compound, symmetry, system, theory, remark, highest phonon wavenumber at q = 0 (without LO–TO splitting) [cm⁻¹], lab value
rhombohedral TlSbF6, "R-3, No. 148", -, LDA, without LO-TO splitting, 597, -
tetragonal Ga7N2P5, "I-4m2, No. 119", -, PET-OMat-S (machine-learned potential), without LO-TO splitting, 488, -
orthorhombic MnAu5, "Cmmm, No. 65", -, PET-OMat-S (machine-learned potential), without LO-TO splitting, 158, -
monoclinic C2H9N11O8, "C2/c, No. 15", at a pressure of 1.5 GPa, r2SCAN+D3(BJ), without LO-TO splitting, 3618, -
orthorhombic NbWAl2Rh2, "Imm2, No. 44", -, SevenNet-l3i5 (machine-learned potential), without LO-TO splitting, 519, -
orthorhombic MgSr2PdO5, "Immm, No. 71", -, PET-MAD-S 1.6 (machine-learned potential), without LO-TO splitting, 752, -
tetragonal CsHI2, "I4/mcm, No. 140", -, PBEsol, without LO-TO splitting, 903, -
triclinic Zr6RuSe, "P-1, No. 2", -, PBEsol, without LO-TO splitting, 319, -
trigonal V3MoAl2C2, "P3m1, No. 156", -, PET-OMat-S (machine-learned potential), without LO-TO splitting, 673, -
trigonal MgBeHg2Te4, "P3m1, No. 156", -, r²SCAN, without LO-TO splitting, 451, -
cubic WAg, "Pm-3m, No. 221", at a pressure of 9 GPa, MACE-MPA-0 (machine-learned potential), without LO-TO splitting, 171, -
rhombohedral Mo3Ru4Zn, "R-3m, No. 166", -, PET-OMat-S (machine-learned potential), without LO-TO splitting, 240, -
orthorhombic Cd5MnPt6, "Immm, No. 71", -, SevenNet-0 (machine-learned potential), without LO-TO splitting, 175, -
N-Nb2O5, -, "+3% biaxial strain in (100), no Poisson relaxation", PBEsol, without LO-TO splitting, 950, "unstrained Nb2O5 (H, P2/m): highest zone-centre phonon 995 cm⁻¹ (298 K)"
BaSr3Sc2O6, C2, -, SevenNet-l3i5 (machine-learned potential), without LO-TO splitting, 458, -
COSe, R3m, +3% biaxial strain in the (10-10) plane, LDA, without LO-TO splitting, 1986, -